DFT results

N-on-O substitutional defect near the amorphous HfO2/amorphous SiO2 heterointerface, 1.3 Å into the amorphous HfO2 from interface 1, at a site bonded to 3 Hf
functional: HSE
remark: one site in one model; this method missed its lab check
Fermi-contact term A_iso for N-14, atom of highest spin density, q = +3: 17.2 MHz